Crystal & Case & Theory & on-site IFC of B (softest axis) [eV/Å²] & on-site force constant of B along the intermediate principal axis [eV/Å²] & Maximum principal value of the onsite force-constant tensor Φ_ii of the boron atom [eV/Å²] \\
\hline
zinc monoxide & B replacing O, net charge +3, off-centre B in the optimised geometry, akin to an interstitial with an adjacent vacancy & r²SCAN & 13.1 & 35.4 & 47.0 \\